Computed values

crystal	space group	case	method	result
TiWTa4C6	C2/m, no. 12	ε_biax = +2.4% in the (100) plane	LDA	electronic density of states near the Fermi level (within about 0.4 eV) 0.348 states/eV per atom
NiPdTe4	P2/m, no. 10	[010]–[100] shear strain: +2.25%	LDA	electronic density of states near the Fermi level (within about 0.2 eV) 0.485 states/eV per atom
W3Ti3SiGe2	P-62m, no. 189	-	PET-OMat-S (machine-learned potential)	atomic volume 15.6 Å3/atom
CrK2CsF6	Fm-3m, no. 225	-	r2SCAN	net magnetization 0.30 μB/atom